Calculated properties

crystal, symmetry, system, functional, result
Cs2Na2HfS4, C222, -, hybrid DFT (HSE06), ΔE_f -1.46 eV per atom
1T-platinum(IV) selenide, -, "(0001) plane strained biaxially by +2.25%, remaining dimensions unchanged", DFT (LDA), lowest zone-center optical phonon frequency (negative if imaginary) 157.7 1/cm
trigonal S3Se3Sn2Ta, "P3m1, no. 156", cell parameters taken from TaPt2S3Se3, r²SCAN+D3(BJ), average distance from each atom to its closest neighbor 2.550 Å; mean bond length between the Sn site and its 6 nearest neighbours 2.578 Å
tetragonal AgBaHfNaS4, "P-421m, no. 113", -, hybrid DFT (HSE06), average volume per atom 26.0 Å3/atom
Au3Ag4, Immm, -, DFT (r2SCAN), average volume per atom 17.4 Å3/atom
rhombohedral InO4ScZn, "R3m, no. 160", (0001) in-plane biaxial strain of +2%, DFT (r2SCAN), average volume per atom 13.0 Å3/atom
tetragonal MoPdTaTi, "P4mm, no. 99", sheared by +4.5% between the [100] and [001] axes, BEEF-vdW, D(E) averaged from about 0.2 eV below to about 0.2 eV above E_F 0.823 states/eV per atom; average v_F 3.321 10⁵ m/s; elastic strain energy 6.163 meV per atom; τ 2.665 GPa
LuZnPO, R-3m, -2.4% uniaxial strain along [0001], DFT (r2SCAN), "elastic strain energy 5.464 meV per atom; uniaxial stress (+ tensile, − compressive) -4.509 GPa"
In3LaAs2, P-3m1, -, r²SCAN+D3(BJ), ΔE_f -0.44 eV per atom
tetragonal CuPt5Si, "P4/mmm, no. 123", cell parameters taken from Pt5AgSi, PET-OMat-S (machine-learned potential), incompressibility 166 GPa
Co4N, Pm-3m, +1.5% biaxial strain in the (001) plane, SevenNet-l3i5 (machine-learned potential), average volume per atom 10.5 Å3/atom
hexagonal scandium triiodide, "P63/m, no. 176", input structure in space group P63/m, DSH, computed direct band gap 3.902 eV